Calculated properties

amorphous SiO2 with 4.1 OH per nm², F atom (in a molecule with no bond to the surface; bonded to Cl; accepting an H bond from O; one of 2 alike) of intact adsorbed ClF3, coverage 0.69 per nm²
functional: HSE06 ΔSCF on r2SCAN+rVV10 geometries
remark: not checked against measurements; one small patch, and a learned potential made the glass; the surface is metastable, as it has a lower form
F 1s binding energy shift vs. Cl-bonded F in gaseous ClF<sub>3</sub> (F–Cl bond length 1.71 Å): -1.36 eV

hydroxylated m-HfO<sub>2</sub>(-111) with terminal and bridging OH coverages of 2.3 and 2.3 nm⁻², F atom (bonded to Cl) of intact adsorbed ClF3, surface coverage 0.76 nm⁻²
functional: HSE06 ΔSCF on r2SCAN+rVV10 geometries
remark: not checked against measurements; partly dissociated, with a bond stretched by over 18%; at best metastable, as a reacted form is lower; less sure, as electrons probably drifted into a level that the hole pulls down
F 1s binding energy shift vs. Cl-bonded F in gaseous ClF<sub>3</sub> (F–Cl bond length 1.61 Å): -5.83 eV

bare RuAl(110), F atom (bonded to W, and to Al of the surface; F-W 2.18 Å, F-surface Al 1.86 Å; one of 2 alike) of intact adsorbed WF6, coverage 1.00 per nm²
functional: r2SCAN ΔSCF on r2SCAN+rVV10 geometries
remark: not checked against measurements; partly dissociated, with a bond stretched by over 18%; at best metastable, as a reacted form is lower
F 1s binding energy plus the adsorbate-free surface's work function minus the 1s binding energy of F bonded to W in gaseous WF<sub>6</sub>: -4.10 eV
initial-state component of the F 1s binding energy shift with respect to F bound to W in gaseous WF<sub>6</sub>, vacuum-referenced by adding the adsorbate-free surface's work function: -1.51 eV
final-state contribution to the F 1s core-level shift relative to F bonded to W in gas-phase WF<sub>6</sub>, with the work function of the adsorbate-free surface added: -2.59 eV

F/a-Al<sub>2</sub>O<sub>3</sub> at 7.2 F atoms nm⁻², F atom (bonded to Mo; F-Mo 1.82 Å; one of 4 alike) of intact adsorbed MoF6, surface coverage 0.90 nm⁻²
functional: HSE06 ΔSCF on r2SCAN+rVV10 geometries
remark: not checked against measurements; one small patch, and a learned potential made the glass; the surface is metastable, as it has a lower form; at best metastable, as a reacted form is lower; less sure, as electrons probably drifted into a level that the hole pulls down
E<sub>B</sub>(F 1s) − E<sub>B</sub>(F 1s, F bonded to Mo in MoF<sub>6</sub> gas): -0.01 eV